Calculated properties

| crystal | method | ETS − EIS, with the adsorbed reactant as initial state [eV] |
|---|---|---|
| the reaction CHCHCHCHCO* → CCHCHCHCO* + H* on Rh(111) | RPBE//rev-vdW-DF2 | 0.63 |